We ran a mean-field microkinetic model on optB88-vdW//rev-vdW-DF2 (worse than guessing on published processes) on thermal ALD of NiSi on Ni/Si-terminated NiSi(111) from Ni(iPr-amd)2, then SiH4, then H2 (doses: 10 Pa for 2 s then 100 Pa for 10 s then 100 Pa for 10 s, with 5 s purges, iPr-amd: N,N'-diisopropylacetamidinate) (remark: this model missed its lab check; growth from the precursor alone may be false; the precursor already loosens a ligand as it lands; the model has no sink for the precursor's carbon, so any that stays limits growth; no growth of NiSi, with solid SiC favoured; that may be false, as this functional puts deposition too far uphill; not yet steady) and found that its net growth per cycle of nickel at a deposition temperature of 100 °C is 0.0074 atoms/nm² and its net growth per cycle of silicon at a deposition temperature of 100 °C is 0.053 atoms/nm².

We ran a mean-field microkinetic model on r2SCAN+rVV10//rev-vdW-DF2 (worse than guessing on published processes) on the thermal ALD process for NiSi2 with Ni(PF3)4 as the first precursor and Si2H6 as the second reactant on Si-terminated NiSi2(111) (doses: 10 Pa for 2 s then 100 Pa for 10 s, with 5 s purges) (remark: this model missed its lab check; no growth of NiSi2; that may be false, as this functional puts deposition too far uphill) and found that its net growth per cycle of nickel at a deposition temperature of 100 °C is 0.00 atoms/nm², its net growth per cycle of silicon at a deposition temperature of 100 °C is 0.00 atoms/nm², its net growth per cycle of nickel at a deposition temperature of 200 °C is 0.00 atoms/nm², its net growth per cycle of silicon at a deposition temperature of 200 °C is 0.00 atoms/nm², its net growth per cycle of nickel at a deposition temperature of 300 °C is 0.00 atoms/nm² and its net growth per cycle of silicon at a deposition temperature of 300 °C is 0.00 atoms/nm².

We ran a mean-field microkinetic model on rev-vdW-DF2 (worse than guessing on published processes) on thermal ALD of Ni2Si on Ni-terminated δ-Ni2Si(100) (axes b < a < c) from Ni(EtCp)2, then Si2Cl6, then H2 (doses: 10 Pa for 2 s then 100 Pa for 10 s then 100 Pa for 10 s, with 5 s purges) (remark: this model missed its lab check; growth from the precursor alone may be false; the model has no sink for the precursor's carbon, so any that stays limits growth; unlimited, CVD-like growth from an endless supply of gas, off the film's composition, with solid C favoured; may be a numerical spike) and found that its net growth per cycle of nickel at a deposition temperature of 300 °C is 0.36 atoms/nm² and its net growth per cycle of silicon at a deposition temperature of 300 °C is 0.35 atoms/nm².